## K2Sr(SO4)2 (R-3m)
r²SCAN results
compression modulus: 48 GPa

## Sr3Mn2O7 (I4/mmm)
r²SCAN results
compression modulus: 154 GPa

## La2Ni2Ge (Immm, no. 71)
r²SCAN results
compression modulus: 87 GPa

## SbAs3Te6 (Cm, no. 8)
r2SCAN+rVV10 results
compression modulus: 25 GPa

## Mn3Al5 (P4/mmm)
r²SCAN results
compression modulus: 110 GPa

## Bi2ZnO5 (Pbca, no. 61)
r²SCAN results
compression modulus: 107 GPa

## stibioclaudetite (SbAsO3)
r2SCAN+rVV10 results
compression modulus: 24 GPa

## Ra2Cu2O5 (Pna21)
r2SCAN+U+rVV10 results
compression modulus: 43 GPa

## Na2MgCl4 (Pbam, no. 55)
r2SCAN+rVV10 results
compression modulus: 32 GPa

## AlV3O9 (C2/c, no. 15)
r2SCAN+U results
compression modulus: 49 GPa

## Hf2Ni (I4/mcm)
r²SCAN results
compression modulus: 139 GPa

## Ag2CuVTe4 (P-42m, no. 111)
r2SCAN+rVV10 results
compression modulus: 26 GPa